Computed values

compound, method, remark, reaction energy with each species adsorbed separately [eV]
CH₄(ads) → CH₃(ads) + H(ads) on the Mo(111) surface, optB88-vdW//rev-vdW-DF2, not checked against measurements, -0.31
the reaction CH2NH* → CHNH* + H* on Ru(10-11), RPBE//rev-vdW-DF2, not checked against measurements, -0.49